{"formula": "bare (111) face of Cu", "case": "one impact of a neutral 50 eV Ar atom, incident along the normal, on a line that passes 0.71 Å from Cu at the top and 1.90 Å from Cu at the top, slab at 0 K", "xc": "RPBE molecular dynamics", "remark": "not checked against measurements; one trajectory, not a mean", "kinetic energy of the reflected argon atom [eV]": 4.78, "E_f/E_i of the scattered Ar [%]": 9.6}
{"formula": "pristine (1̄11) facet of m-HfO₂", "case": "one impact of a neutral 50 eV Ar atom, incident along the normal, aimed at a point 0.1 Å from the highest Hf atom, on a line that passes 1.69 Å from O at the top and 0.10 Å from Hf 0.9 Å below the top, slab at 0 K", "xc": "r2SCAN molecular dynamics", "remark": "not checked against measurements; the pseudopotentials make the closest collision's repulsion too high; one trajectory, not a mean", "kinetic energy of the reflected argon atom [eV]": 21.73, "E_f/E_i of the scattered Ar [%]": 43.5, "exit angle of the scattered Ar from the surface normal [deg]": 9, "lab-frame scattering angle of reflected Ar w.r.t. its incident direction [deg]": 171}